DFT results

SevenNet-0 (machine-learned potential) predicts that the (110) surface of CoNi2Cu [Pmm2] (4.0 Å film) has an E_surf of 1.65 J m⁻².
DFT-LDA gives the (0001) surface of hexagonal lanthanum(III) oxide [P-3m1] (6.0 Å film) an E_surf of 0.96 J m⁻².
revPBE predicts that the (010) surface of WGeSi [Cmmm] (12.0 Å film) (remark: doubtful: it includes the strain energy of another functional's geometry) has an E_surf of 1.56 J m⁻².
PBEsol+D3(BJ) gives the (100) surface of In2AlSb3 [I-4m2] (9.2 Å film) an E_surf of 0.74 J m⁻².
GGA-PBEsol gives the (001) surface of B20 NiSi [P213] (6.7 Å film) an E_surf of 1.13 J m⁻².
DFT-LDA gives the (10-10) surface of wurtzite ZnSe [P63mc] (14.0 Å film) (remark: doubtful: it includes the strain energy of another functional's geometry) an E_surf of 0.53 J m⁻². Measurements on ZnSe (F-43m) find a surface energy of 0.6 J/m² ((110) face, fracture energy, fracture experiments).
GGA-PBEsol gives the (100) surface of Pb6S5Se [C2/m] (18.9 Å film) an E_surf of 0.51 J m⁻².
GGA-PBEsol predicts that the (11-20) surface of WSiC2 [P63mc] (4.6 Å film) has an E_surf of 2.23 J m⁻².
GGA-PBEsol predicts that the (001) surface of vanadium niobium tantalum carbide V2NbTa2C5 [Immm] (23.0 Å film) has an E_surf of 3.79 J m⁻².
rSCAN gives the (11-20) surface of cadmium tin diarsenide (CdSnAs2) [R-3m] (4.0 Å film) (remark: doubtful: it includes the strain energy of another functional's geometry) an E_surf of 0.27 J m⁻².
r²SCAN gives the (11-20) surface of dibarium nitride (Ba2N) [R-3m] (5.9 Å film) (remark: doubtful: it includes the strain energy of another functional's geometry) an E_surf of 0.38 J m⁻².
MACE-MPA-0+D3(BJ) (machine-learned potential) predicts that the (110) surface of LaSO [Cmce] (5.4 Å film) has an E_surf of 1.21 J m⁻².
GGA-PBE predicts that the (110) surface of Fe3Ni2 [I4/mmm] (3.5 Å film) has an E_surf of 2.31 J m⁻².
r²SCAN gives the (10-10) surface of lithium hexafluorohafnate (Li2HfF6) [P-31m] (17.2 Å film) (remark: doubtful: it includes the strain energy of another functional's geometry) an E_surf of 0.37 J m⁻².
PET-OMat-S (machine-learned potential) predicts that the (11-20) surface of CrMoCN [P3m1] (7.0 Å film) has an E_surf of 2.12 J m⁻².
MACE-MPA-0 (machine-learned potential) predicts that the (001) surface of B11 ZrAg [P4/nmm] (13.1 Å film) has an E_surf of 2.27 J m⁻².
PBE+D3(BJ) predicts that the (001) surface of S-phase MgCuAl2 (14.2 Å film) (remark: doubtful: it includes the strain energy of another functional's geometry) has an E_surf of 1.85 J m⁻².
PET-OMat-S (machine-learned potential) predicts that the (11-20) surface of InAl4P3As2 [R3m] (4.0 Å film) has an E_surf of 0.58 J m⁻².
MACE-MPA-0 (machine-learned potential) gives the (111) surface of vacancy-ordered double perovskite Rb2TeCl6 [Fm-3m] (12.2 Å film) an E_surf of 0.06 J m⁻².
GGA-PBEsol gives the (10-10) surface of hexagonal trisodium bismuthide [P6_3/mmc] (4.7 Å film) an E_surf of 0.46 J m⁻².
GGA-PBE gives the (10-10) surface of wurtzite ZnO [P63mc] (5.7 Å film) an E_surf of 0.78 J m⁻².
GGA-PBE gives the (010) surface of germanium(IV) selenide (GeSe2) [Fdd2] (10.1 Å film) an E_surf of 0.20 J m⁻².
GGA-PBE predicts that the (111) surface of Ni [Fm-3m] (5.9 Å film) (remark: doubtful: it includes the strain energy of another functional's geometry) has an E_surf of 1.90 J m⁻². Measurements on Ni (Fm-3m) find a mean surface energy of 2.28 J/m² (solid-vapor surface).
PET-OMAD-S (machine-learned potential) predicts that the (0001) surface of titanium monocarbide (TiC) [P6_3/mmc] (4.3 Å film) has an E_surf of 1.82 J m⁻². In the lab, TiC (Fm-3m) shows a mean surface energy of 1.19 J/m² (polycrystal).